Simulation summary

| Crystal | Symmetry | Case | Method | Remark | Result |
|---|---|---|---|---|---|
| tetragonal Ru2BaP2 | I4/mmm | - | DFT (PBEsol) | - | ρλ along the c-axis 28.21 10⁻¹⁶ Ω m² |
| alpha-Ti | P63/mmc | at 4.5 GPa | DFT (r2SCAN) | - | ρλ along the c-axis 10.15 10⁻¹⁶ Ω m² |
| tetragonal LiLaSi3 | I4mm | keeping the LaRhSi3 lattice | DFT (PBEsol) | - | ρλ along the c-axis 44.55 10⁻¹⁶ Ω m² |
| hcp Zn | - | - | DFT (r2SCAN) | - | ρλ along the c-axis 7.765 10⁻¹⁶ Ω m² |
| tetragonal Ni2YB2C | I4/mmm | - | DFT (r2SCAN) | - | ρλ along the c-axis 11.45 10⁻¹⁶ Ω m² |
| trigonal CuAgSb2 | P-3m1 | - | DFT (PBEsol) | doubtful | ρλ along the c-axis 10.90 10⁻¹⁶ Ω m² |
| cubic Laves phase Zn2Hf | - | +1.6% (001) biaxial strain | DFT (PBEsol) | - | ρλ along the c-axis 11.91 10⁻¹⁶ Ω m²; total energy per atom referenced to zero strain 5.463 meV atom⁻¹; average in-plane stress (tensile positive) 3.363 GPa |
| TiTaNbC3 | I4mm | - | r2SCAN+SOC | - | ρλ along the c-axis 8.307 10⁻¹⁶ Ω m² |
| OsO2 | P42/mnm | +3% biaxial strain in the (001) plane | DFT (r2SCAN) | - | ρλ along the c-axis 16.95 10⁻¹⁶ Ω m²; total energy per atom referenced to zero strain 26.89 meV atom⁻¹; average in-plane stress (tensile positive) 13.07 GPa |
| hexagonal Be | P6_3/mmc | at p = 5 GPa | DFT (LDA) | - | ρλ along the c-axis 25.38 10⁻¹⁶ Ω m² |
| ε-HfH2 | I4/mmm | - | DFT (LDA) | - | ρλ along the c-axis 17.86 10⁻¹⁶ Ω m² |
| hcp Mg | P6_3/mmc | - | DFT (LDA) | - | ρλ along the c-axis 8.651 10⁻¹⁶ Ω m² |
| hcp Re | P6_3/mmc | - | DFT (PBEsol) | - | ρλ along the c-axis 4.463 10⁻¹⁶ Ω m² |
| gamma-CuTi-type AgTi | - | +3% (001) biaxial strain | DFT (r2SCAN) | - | ρλ along the c-axis 41.46 10⁻¹⁶ Ω m²; average in-plane stress (tensile positive) 3.877 GPa |
| hexagonal TaP | P-6m2 | - | DFT (PBEsol) | - | ρλ along the c-axis 39.62 10⁻¹⁶ Ω m² |
| tetragonal WTa | P4/nmm | superlattice with 2/2 periodicity | DFT (PBEsol) | - | ρλ along the c-axis 7.778 10⁻¹⁶ Ω m² |
| tetragonal Al4La | I4/mmm | - | DFT (PBEsol) | - | ρλ along the c-axis 10.33 10⁻¹⁶ Ω m² |
| trigonal Sn2CaSb2 | P-3m1 | - | DFT (r2SCAN) | - | ρλ along the c-axis 52.77 10⁻¹⁶ Ω m² |
| rhombohedral Y2C | R-3m | +1.5% axial strain in the [0001] direction | DFT (PBEsol) | - | ρλ along the c-axis 36.88 10⁻¹⁶ Ω m²; total energy per atom referenced to zero strain 1.447 meV atom⁻¹; stress along the uniaxial loading direction (positive for tension) 1.383 GPa |
| Ti2TaC3 | P-3m1 | - | DFT (r2SCAN) | - | ρλ along the c-axis 10.99 10⁻¹⁶ Ω m² |
| tetragonal RuO2 | P4_2/mnm | -3% (001) biaxial strain | DFT (PBEsol) | - | ρλ along the c-axis 12.02 10⁻¹⁶ Ω m²; total energy per atom referenced to zero strain 26.11 meV atom⁻¹; average in-plane stress (tensile positive) -14.52 GPa |
| rhombohedral TiZrGe2 | R-3m | - | DFT (PBEsol) | doubtful | ρλ along the c-axis 29.80 10⁻¹⁶ Ω m² |
| tetragonal Si2N | P4_2/mnm | - | DFT (r2SCAN) | - | ρλ along the c-axis 11.53 10⁻¹⁶ Ω m² |
| tetragonal RhLaSi3 | I4mm | - | DFT (r2SCAN) | - | ρλ along the c-axis 18.42 10⁻¹⁶ Ω m² |
| W2N | I41/amd | - | r2SCAN+D3(BJ)-ATM | - | ρλ along the c-axis 9.671 10⁻¹⁶ Ω m² |